First-principles data

Calculations on a short-circuited Ru(0001)/Hf<sub>0.5</sub>Zr<sub>0.5</sub>O<sub>2</sub>(111)/Ru(0001) capacitor with a polar Pca2_1 film (6 cation planes thick, ordered alloy, hcp Ru strained to fit the film, abrupt single-domain model, polarization counted from cubic fluorite, polarized from bottom to top, with one added O atom just under cation plane 2 from the bottom (by its place in the cubic fluorite), one per 45 Å², neutral cell) with PBEsol on r²SCAN+rVV10 geometries (remark: not checked against measurements; the defect is spread over several sites) yield a formation energy of the added O (relative to O2 at 0 K, uncorrected) of -1.81 eV.